Computed values

At the DFT (PBE) level, hexagonal IrRh2Co9 (P-62m) (+0.75% biaxial strain in the (0001) plane) shows a cell volume per atom of 12.1 Å³ per atom.